First-principles data

DFT-r2SCAN predicts that the recoil ejection of AlO from the surface of initially bare Al(111), then modified (added O: 3.6 per nm²) (kick along the outward normal to the group AlO as a whole with ligands that it shared with its neighbours, which has 6 Al-Al, 1 Al-O and 2 O-Al bonds to the surface and whose Al lies 0.61 Å below the highest atom, 0.83 nm² cell at 0 K) has a mean partial charge from Bader analysis on the aluminum attached to it before momentum transfer of 0.36 e and a mean partial charge from Bader analysis on the oxygen attached to it before momentum transfer of -1.74 e.
DFT-HSE06 gives a substitutional Ga impurity at the Mg site paired with a substitutional Ti impurity at the Mg site (GaMg–TiMg) in MgO (charge -1, spin 1, about C2v symmetry, nucleus: Ti with 6 O at 2.16 to 2.28 Å, part of the defect and with the most spin) a Voronoi spin population of the atom of 1.688 electrons, a s-projected spin magnetization within the atom's PAW sphere of 0.010 electrons, a local p-channel spin population (PAW-sphere projection) of 0.012 electrons and an integrated d spin density inside the atomic PAW sphere of 1.573 electrons.
RPBE gives a single Rh adatom on Rh(111) with Mn in a quarter of its top layer (remark: not checked against measurements; the program warned about an electronic state; the added element's arrangement is assumed) a surface migration energy by the hopping mechanism, easiest direction of 0.167 eV.
r2SCAN ΔSCF on r2SCAN+rVV10 geometries gives a surface Al atom (bonded to 3 O, and to Se of the adsorbate; 0.3 Å above the adsorbate-free surface's top heavy atom) beside intact adsorbed H2Se on clean α-Al₂O₃(0001) (adsorbate coverage of 0.73 per nm²) (remark: its lab check passed, but had no case like this; its calibration, in a metal, may not carry over; at best metastable, as a reacted form is lower) an Al 2p3/2 core ionization energy (relative to the vacuum level of the surface with no adsorbate, calibrated using one experimental peak) of 78.53 eV.
HSE06 on r2SCAN geometries gives an O atom (bonded to 2 In and 2 Ga; 2.95 Å from the defect) at interstitial H (charge -1; as a hydroxyl; nearest metals Ga at 2.3 Å, Ga at 2.4 Å, In at 2.8 Å, In at 3.0 Å and In at 3.1 Å) in amorphous In-Ga-O with In:Ga = 3:1 (remark: such values missed their lab check; a learned potential made the glass; it may ionize in a larger cell; metals trap two of the electrons, and in HSE06 such forms are almost never as stable as charge +1; the sign means little, as η is near 1) a nuclear quadrupole coupling constant C_Q of ¹⁷O of 2.08 MHz.
r2SCAN on HSE06 geometries predicts that a substitutional S impurity at the O site paired with a substitutional Sc impurity at the Hf site (SO–ScHf) in baddeleyite-type HfO₂ (charge 0, spin 1/2, on the O site with 3 Hf at a mean 2.08 Å, about C1 symmetry, nucleus: Sc with 6 O at 2.06 to 2.39 Å and 1 S at 2.41 Å, part of the defect, 2.41 Å from the atom with the most spin) (remark: not checked against measurements; this charge is never the stable one) has a nuclear quadrupole coupling constant of ⁴⁵Sc of 20.2 MHz.
r2SCAN+rVV10 gives the band of the symmetric C-H stretch of CH3 bonded to Si (3 modes per cell) at the reacting site before the step O-SiMe3* + SiH2(NEt2)2 → O-SiH2(NEt2)* + SiMe3(NEt2) (earlier: SiMe3(NMe2) binds at O-H and loses NMe2 as HNMe2) on alpha-cristobalite SiO₂ (101) surface carrying 4.9 × 10¹⁴ single silanols/cm² (1.6 nm² surface cell) (remark: not checked against measurements) a per-cell infrared absorption intensity for light polarized normal to the surface of 2.2 km/mol.
r2SCAN + one-dimensional multiphonon theory with HSE06 coupling predicts that Al on Si's site next to a vacancy of Si in 4H-SiC (P63mc) (on the hexagonal site of Si and the quasi-cubic site of Si, net spin 2 μB at charge -1 and 3 μB at charge -2) (remark: the same atoms are lower as another defect; the spin is unsure; may be a broken-symmetry spin state; the pair isn't bound at some charges; other routes probably dominate; depends on where the coupling is taken; such values missed their lab check badly, and real capture can be far faster) has a direct MPE hole capture cross section at room temperature (initial charge -2) of 2.2e-21 cm².
DFT-r2SCAN gives a near-interfacial C_i defect in the Al₂O₃-on-4H-SiC(0001) structure (4.0 Å past interface 2 into amorphous Al₂O₃ on the 4H-SiC(0001̄) C face, bonds to 1 Al and 2 O when charged +2, to 5 Al when charged -4) (remark: one site in one model; a metastable level in HSE06; includes a wider rearrangement of the stack; not converged with the cell's size; the same calculation in HSE06 missed its lab check) a +1/0 CTL referenced to the 4H-SiC VBM of 0.11 eV.
harmonic transition-state theory on optB88-vdW//rev-vdW-DF2 predicts that the reaction Co(iPr-amd)2* → Co(CH3CH(CH3)NC(CH2)NCH(CH3)CH3)(iPr-amd)* + H* on Co/Si-terminated CoSi2(110) (iPr-amd: N,N'-diisopropylacetamidinate) (remark: the same calculation in rev-vdW-DF2 missed its lab check on barriers; the barrier may be far too high, as the path may not begin at the reactant's lowest pose) has a log10 of the rate constant of the forward reaction in s⁻¹ at 200 °C of 6.9, a log10 of the rate constant of the forward reaction in s⁻¹ at 300 °C of 7.8, a log10 of the rate constant of the forward reaction in s⁻¹ at 400 °C of 8.4, a log10(k_rev/s⁻¹) at 300 °C, per site at unit coverages of 5.5 and a log10 of the fraction of gas-phase collisions with the surface that lead to reaction at 300 °C of 0.0.
r2SCAN + one-dimensional multiphonon theory with HSE06 coupling gives Si on Al's site next to a vacancy of N in wurtzite AlN (P63mc) (net spin 1 μB at charge -1 and 0 μB at charge -2, in a metastable form at charge -2) (remark: one charge is never the lowest (negative U); a lower electronic state was found; depends on where the coupling is taken; such values missed their lab check badly, and real capture can be far faster) an electron capture cross section by direct multiphonon emission at room temperature for the defect in charge state -1 of 5.6e-22 cm².
harmonic transition-state theory on optB88-vdW//rev-vdW-DF2 gives Ta(CH₃O)₄(NH₂)(ads) → Ta(CH₃O)₃(NH₂)(ads) + CH₃O(ads) on ε-TaN(101̄1) (N termination) (remark: the same calculation in rev-vdW-DF2 missed its lab check on barriers) a log10(k_rev/s⁻¹) at 300 °C, per site at unit coverages of 0.4.
DFT-HSE06 predicts that S on Si's site next to Te on Si's site in diamond cubic Si (Fd-3m) (net spin 1 μB at charge +1 and 0 μB at charge 0) (remark: depends on the cell's size) has a total mass-weighted distortion ΔQ (+1/0) of 0.47 amu^½ Å and a ΔR_max between charge states +1 and 0 of 0.03 Å.
RPBE//rev-vdW-DF2 predicts that the dissociation of adsorbed Al(CH₃)₃ into adsorbed Al(CH₃)₂ and CH₃ on Al-terminated Al₃Ta(110) with 15.1 preadsorbed F atoms per nm² (supercell area of 1.4 nm²) (remark: the surface itself rearranges; the layer rearranges into a lower form than its reference; the layer has a lower arrangement that the search missed; counts from the reactant's rearranged layer; the top may be too high, as its layer is in a higher form than the reactant's; the search may have missed a lower arrangement of the layer; may include a further rebuilding of the surface; the path may rise further; only an estimate, as no saddle converged) has an E_a from the adsorbed reactant of 0.76 eV.
RPBE//rev-vdW-DF2 gives the reaction CH3F* → CH3* + F* on Si-terminated HfSi(210) (axes b < c < a) (remark: not checked against measurements) a reaction energy relative to isolated adsorbed species, without coadsorbate interactions of -1.58 eV.
DFT-HSE06 predicts that Niᵢ migration in anatase TiO₂ (path: the lowest for long-range travel, charge +2) (remark: a rival form or path lies close; the supercell may bias an open shell's anisotropy; not checked against measurements) has a lowest principal component of the activation elastic dipole tensor, transition state minus the orientation average of the ground state (positive if the crystal expands) of -6.2 eV, a second-largest eigenvalue of the migration dipole tensor P_sad − ⟨P_gs⟩, ground state averaged over its orientations, positive sign for dilation of 2.7 eV and a maximum eigenvalue of the elastic dipole difference P_saddle − ⟨P_gs⟩, with ⟨ ⟩ the average over orientations (positive = expansive) of 5.8 eV.
r2SCAN on r2SCAN+rVV10 geometries predicts that 2H-WS2 (P63/mmc) with Te on 2.08% of the S sites (7.7×10²⁰ cm⁻³) (bulk layered crystal, periodic array of neutral dopants, at the undoped r2SCAN+rVV10 lattice, no spin-orbit coupling) (remark: not checked against measurements) has a relative conduction band velocity at E_F assuming one electron per dopant (doped over undoped, with the dopant-array band-folding correction) of 1.02, a Bloch character of the unfolded conduction band at the filling level for one electron per dopant atom of 97 %, a projection of the conduction band onto Te atoms at the Fermi energy for one electron per dopant atom of 1.1 % and a contribution of the replaced host atom to the conduction band before doping, at the Fermi level for one electron per dopant of 0.5 %.
rev-vdW-DF2 predicts that a PtS₂ monolayer on a polar CuInP₂S₆ monolayer (PtS₂(√3×√3)/polar layer(1×1), interlayer twist 30°, polar layer strained to commensurability, its Cu-free face at the interface, its dipole away from the interface) (remark: not checked against measurements; this method probably binds layers somewhat too strongly) has an interlayer adhesion energy of 18.11 meV/Å^2.
ωB97M-V/C-PCM//B3LYP-D4 predicts that the aqueous cleavage of the Ge-Ge bond of Ge(GeH3)(OH)2-GeH3 (a cluster model of germanium) by HF (6 further explicit waters, etchant at 1 mol/L, associative path) (remark: this method missed its lab check; ωB97M-V's barriers for Ge and SiGe are far above those from measured etch rates) has an activation free energy at 25 °C (largest rise from the reactants or any earlier minimum) of 130.8 kJ mol⁻¹ and a log10 of the pseudo-first-order Eyring rate constant per bond in s⁻¹ at 25 °C and 1 mol/L etchant of -10.1.
DFT-r2SCAN gives polar orthorhombic (Pca21) Hf0.5Zr0.5O2 with Pr on 6.25% of the cation sites and compensating vacancies on 1.56% of the O sites (stress-free, one quasi-random Hf15Zr15Pr2O63 cell, single domain, axis 1 the long one and 3 along the polarization as counted from fluorite) (remark: not checked against measurements) a d33 of -2.1 pm/V, a d31 of -3.6 pm/V, a d32 of -2.8 pm/V, a d15 of -4.4 pm/V, a d24 of 7.4 pm/V and an effective piezoelectric coefficient d33,f of a clamped film along c of -4.01 pm/V.
harmonic transition-state theory on r2SCAN+rVV10//rev-vdW-DF2 predicts that MoH2Cp2* → MoH2(Cp)* + (Cp)* on Mo(321) precovered with 10.8 H per nm² (supercell area of 1.67 nm²) (remark: the same calculation in rev-vdW-DF2 missed its lab check on clean surfaces' barriers; an adsorbate's ring lies on the surface, and has nearly left its metal; may be too fast, as any rise to the separated fragments isn't counted) has a log10 of the rate constant of the forward reaction in s⁻¹ at 200 °C of 12.2, a log10 of the rate constant of the forward reaction in s⁻¹ at 300 °C of 12.3 and a log10 of the rate constant of the forward reaction in s⁻¹ at 400 °C of 12.3.
transition-state theory on HSE06-D3(BJ)//r2SCAN+rVV10 predicts that the reaction SnCl2(g) + H* → SnHCl2* (insertion in a surface bond) at a surface Sn atom next to Ge on H/Ge(001)-(2×1) (2.56 nm² supercell) (remark: not checked against measurements) has a log10 of the gas-surface reaction rate in s⁻¹ per free site at a reactant gas pressure of 1 Torr and 300 °C of -1.7, a log10 of the gas-surface reaction rate in s⁻¹ per free site at a reactant gas pressure of 1 Torr and 400 °C of -1.2, a log10 of the gas-surface reaction rate in s⁻¹ per free site at a reactant gas pressure of 1 Torr and 500 °C of -0.8, a log10 k_ads→TS (k in s⁻¹) at 300 °C of 1.9, a log10 k_ads→TS (k in s⁻¹) at 400 °C of 3.6 and a log10 k_ads→TS (k in s⁻¹) at 500 °C of 4.8.
r2SCAN+rVV10 predicts that Br-adsorbed Ag(111) (θ = 13.9 Br/nm², initially adsorbate-free surface) (0.86 nm² supercell) (remark: a rebuilt layer, which a real surface needn't reach; from a provisional projection) has a mean Br-Ag ICOHP for added Br bonded to 3 Ag of -1.21 eV and a mean Br-Ag bond order (ICOBI) for added Br bonded to 3 Ag of 0.24.
harmonic transition-state theory on optB88-vdW//rev-vdW-DF2 gives the reaction Ru(CH3)Cp(CO)2* → Ru(CH3)Cp(CO)* + CO* on Ru(0001) precovered with 6.3 CH3 per nm² (1.59 nm² cell) (remark: the same calculation in rev-vdW-DF2 missed its lab check on clean surfaces' barriers; the layer rearranges into a higher form than its reference, and a lower one may exist; the search may have missed a lower arrangement of the layer; may be too fast, as any rise to the separated fragments isn't counted) a log10 of the rate constant of the forward reaction in s⁻¹ at 200 °C of 10.1, a log10 of the rate constant of the forward reaction in s⁻¹ at 300 °C of 10.5 and a log10 of the rate constant of the forward reaction in s⁻¹ at 400 °C of 10.8.